r²SCAN gives an antimony dopant on a mercury site (site 1 of 2) in triclinic HgMgSe2 (P1, triclinic) (site fraction 1/8) an a of 4.062 Å, a b of 6.706 Å, a cell parameter along the c axis of 8.135 Å, an average distance from the dopant site to its 3 nearest neighbors of 2.617 Å and a per-atom volume change ΔV/V0 of 1.463 %.

r²SCAN predicts that monoclinic Ag9Cu3Sn4 (Pm, monoclinic) has an a of 5.944 Å, a b of 4.682 Å and a cell parameter along the c axis of 10.17 Å.

r²SCAN predicts that rhombohedral Cd4O7SeZn4 (R3m, rhombohedral) (distant pair) has an a of 6.918 Å, a cell parameter along the c axis of 34.89 Å and a closest separation of the Se atom pair of 4.756 Å.

PBEsol predicts that tetragonal CoFe8 (I4/mmm, tetragonal) has an a of 8.385 Å, a cell parameter along the c axis of 2.800 Å, a density ρ of 8.531 g/cm³, an avg. NN distance rNN of 2.417 Å and an average distance d_avg from Fe to the 8 nearest atoms of 2.423 Å.

r²SCAN predicts that a gallium dopant on a boron site (site 3 of 4) in monoclinic B4Co2FeNi (Pm, monoclinic) (site fraction 1/16) has an a of 3.936 Å, a b of 3.109 Å, a cell parameter along the c axis of 5.194 Å, an average distance from the dopant site to its 9 nearest neighbors of 2.220 Å and a per-atom volume change ΔV/V0 of 4.093 %.

r²SCAN gives Sr2Rh4AgSn3 (P-4m2) an a of 4.467 Å and a cell parameter along the c axis of 10.91 Å.

r²SCAN predicts that Ga substituting for Mg in MgHg2Te3 (Imm2) (1 in 5) has an a of 4.656 Å, a b of 13.81 Å, a cell parameter along the c axis of 6.519 Å, an average distance from the dopant site to its 4 nearest neighbors of 2.685 Å and a per-atom volume change ΔV/V0 of 0.081 %.

r²SCAN predicts that orthorhombic GeSi3 (Pmm2, orthorhombic) has an a of 3.866 Å, a b of 6.393 Å and a cell parameter along the c axis of 6.696 Å.